Calculated properties

Q: What does HSE06 on r2SCAN geometries give for an O atom (bonded to 4 In at 2.14 to 2.27 Å) in a-InGaZnO4 model prepared by cooling at 3 K/ps (pristine structure from quench run 1) (remark: such values missed their lab check; a learned potential made the glass; the sign means little, as η is near 1)?
A: The C_Q (e²qQ/h) of ¹⁷O is -2.66 MHz.

Task: estimate the r2SCAN on r2SCAN+rVV10 geometries result for one CO molecule in compacted amorphous SiO2 (closest guest–host pair C···O at 2.38 Å, in one cell's bottleneck, bounded by a ring of 9 Si plus 9 O and centred 2.12 Å from the nearest atom of the glass without the guest) (remark: not checked against measurements; the glass is a bond-switching model).
Answer: gas permeation barrier, taken as the maximum insertion energy along the easiest path through the glass with respect to the free gas 2.23 eV and diffusion barrier (highest point on the lowest-barrier path through the glass, relative to the lowest-energy site) 1.96 eV